DFT results

At the r2SCAN level, amorphous Cu<sub>50</sub>Ta<sub>50</sub> with one Ta atom replaced by La (mean over sites) (remark: not checked against measurements; a learned potential made the glass; only 2 sites gave a value) shows a substitution energy (against bulk La and bulk Ta) of 1.87 eV.